SiO2 layer on the 4H-SiC(1-100) surface, mean line of the regular Si atoms inside the 4H-SiC in a stack by HSE06 ΔSCF (remark: one small model of the interface) -> silicon 2p photoelectron binding energy E_b below the 4H-SiC valence-band top, calibrated to one experimental reference line 99.23 eV